Compound; Space group; Functional; Remark; Magnetic moment [Bohr magnetons per atom]
Ti7In2Ga2B8; P-6m2; r2SCAN meta-GGA; -; 0.00
ZrSe5; Cmcm; optB86b-vdW; -; 0.00
NaLaHf2S6; C2/m; r2SCAN meta-GGA; -; 0.00
Mg9Te2Se5S2; Pmn21; r2SCAN+rVV10; -; 0.00
tetragonal IrBaSi3; I4mm; r2SCAN meta-GGA; -; 0.00
cubic Pt7Ti9N2; Pm-3m; r2SCAN meta-GGA; the magnetic order is undecided; 0.00
cubic PbTiO3; Pm-3m; r2SCAN meta-GGA; -; 0.00
LiNbO2; Cm; r2SCAN meta-GGA; -; 0.00
cubic Be15Ni8Ta6; Fm-3m; r2SCAN meta-GGA; -; 0.00
orthorhombic Nb3La2Si4; Pnma; r2SCAN meta-GGA; -; 0.00
triclinic Sn2Ga4Cu3Ni8Ge2; P1; r2SCAN meta-GGA; -; 0.00
orthorhombic NiMgGeO4; Imma; r2SCAN meta-GGA; -; 0.00
rhombohedral BiCsF6; R-3; r2SCAN meta-GGA; -; 0.00
monoclinic AlPd2Si; P2_1; r2SCAN meta-GGA; -; 0.00
cubic WKO3; Pn-3; r2SCAN meta-GGA; -; 0.00
monoclinic MoVC; P2_1/c; r2SCAN meta-GGA; -; 0.00